## AlCd<sub>2</sub>KS<sub>4</sub> in I-42m, No. 121
GGA-PBEsol results
min. optical phonon freq. at Γ (imag. as negative): 54.62 cm^-1
direction-averaged optical dielectric constant: 5.532
mean long-wavelength refractive index: 2.352